crystal; case; functional; remark; IIR per cell (E ⊥ surface) [km/mol]
amorphous SiO2 with a surface OH density of 4.1 nm⁻²; "band of the Si-O stretch of O bonded to Hf and Si (mixed with the Si-O stretch of OH bonded to Si; the lower in wavenumber of 2 such; one mode per cell) at the reacting site before the step (O)2Hf(NEtMe)2* + H2O → (O)2Hf(NEtMe)(OH)* + HNEtMe (earlier: Hf(NEtMe)4 binds at O-H and loses NEtMe as HNEtMe, then the grafted group loses NEtMe as HNEtMe to another O-H), supercell cross-section 1.5 nm²"; rev-vdW-DF2; "not checked against measurements; one small patch, and a learned potential made the glass"; 52